First-principles data

| Crystal | Space group | Case | Functional | Remark | Result |
|---|---|---|---|---|---|
| AuSn2Sb (gold tin antimonide) | R-3m, no. 166 | - | EV93 | - | DOS near EF (about ±0.4 eV) 0.445 states/eV per atom |
| YAu4Sn | P4/mmm | - | HSE06 | - | DOS near EF (about ±0.4 eV) 0.302 states/eV per atom |
| Pd-Al-Co compound Pd4Al7Co | Immm, no. 71 | small pair separation | HSE06 | - | DOS near EF (about ±0.4 eV) 0.333 states/eV per atom; spin polarization around the Fermi energy -1.33 %; cell spin magnetic moment 4.092 Bohr magnetons; max. atomic spin moment ms 2.096 Bohr magnetons |
| TaSi2 (tantalum silicide) | P3212, no. 153 | Mo_Ta, 1 out of 9 | r2SCAN+rVV10 | - | DOS near EF (about ±0.4 eV) 0.278 states/eV per atom |
| ZrTaSn2S8 | P2/m | neutral S vacancy (site 1 of 4), 24-atom cell | rVV10 | - | DOS near EF (about ±0.4 eV) 0.283 states/eV per atom |
| Co4NiSi5 (cobalt nickel silicide) | P4/m, no. 83 | Pt_Ni, 1 out of 4 | PBEsol | - | DOS near EF (about ±0.4 eV) 0.583 states/eV per atom; spin polarization around the Fermi energy -4.47 %; cell spin magnetic moment 3.134 Bohr magnetons; max. atomic spin moment ms 0.253 Bohr magnetons |
| TiAl3-type HfGa3 | - | - | HSE06 | - | DOS near EF (about ±0.4 eV) 0.223 states/eV per atom |
| GaAl5 | P-6m2 | - | MS-B86bl | - | DOS near EF (about ±0.4 eV) 0.374 states/eV per atom |
| Ca2RuPt3Si4 (calcium ruthenium platinum silicide) | P-4m2, no. 115 | - | optB88-vdW | - | DOS near EF (about ±0.4 eV) 0.393 states/eV per atom |
| Sn8Ge3Si5 | Pm, no. 6 | - | vdW-DF2 | - | DOS near EF (about ±0.4 eV) 0.107 states/eV per atom |
| Sr5CaZn6 | Cmmm | - | HISS | - | DOS near EF (about ±0.4 eV) 0.604 states/eV per atom |
| Hf3B2Bi | P63/mmc, no. 194 | neutral Va_Hf (6-fold site), 36 atoms per supercell | v2-sregTM | - | DOS near EF (about ±0.4 eV) 0.471 states/eV per atom |
| Ca-Mg-In compound CaMg6In4 | P-6m2, no. 187 | - | r2SCAN | - | DOS near EF (about ±0.4 eV) 0.343 states/eV per atom |
| CaCo4P2 (calcium cobalt phosphide) | P42/mnm, no. 136 | - | r2SCAN | doubtful: a missing or small moment may come from starting with too little spin, or none | DOS near EF (about ±0.4 eV) 0.840 states/eV per atom |
| Sc6Ge2PTe3 | C2/m, no. 12 | - | LDA | - | DOS near EF (about ±0.4 eV) 0.303 states/eV per atom |
| TaMo4CN4 | P3m1, no. 156 | O_C, 1 out of 4 | PBEsol | - | DOS near EF (about ±0.4 eV) 0.437 states/eV per atom |
| Ca-Au-Ag-Al compound Ca2Au4AgAl3 | C222, no. 21 | In_Au (site 2 of 3), 1 out of 12 | vdW-DF2 | - | DOS near EF (about ±0.4 eV) 0.429 states/eV per atom |
| Y-Ir-Rh compound Y2IrRh | Fm-3m, no. 225 | Au_Ir, 1 out of 8 | LDA | - | DOS near EF (about ±0.4 eV) 0.446 states/eV per atom |
| Pd-Ni-Zn compound PdNiZn5 | P4/mmm, no. 123 | - | HSE06 | - | DOS near EF (about ±0.4 eV) 0.302 states/eV per atom |
| SnSiGe2 | P3m1, no. 156 | - | LDA | - | DOS near EF (about ±0.4 eV) 0.094 states/eV per atom |
| Ba3ScRu2O9 (barium scandium ruthenium oxide) | P-3m1, no. 164 | K_Ba (site 1 of 2), 1 out of 6 | PBEsol | - | DOS near EF (about ±0.4 eV) 0.479 states/eV per atom; cell spin magnetic moment 0.000 Bohr magnetons; max. atomic spin moment ms 0.994 Bohr magnetons |
| SrRh2SiGe | Cmme | Al substituting for Si, 1 in 6 | HSE06 | - | DOS near EF (about ±0.4 eV) 0.328 states/eV per atom |
| Zr2Pd3Te10 (zirconium palladium telluride) | P-1, no. 2 | neutral Va_Te (site 1 of 5), 30 atoms per supercell | rev-vdW-DF2 | doubtful: the average over energy may be far from the value at the Fermi level itself, and can even change the other way | DOS near EF (about ±0.4 eV) 0.486 states/eV per atom |
| Chevrel-phase YMo6Se8 | - | P_Se (next to 3 Mo and 1 Y), 1 out of 16 | vdW-DF-C09 | - | DOS near EF (about ±0.4 eV) 0.346 states/eV per atom |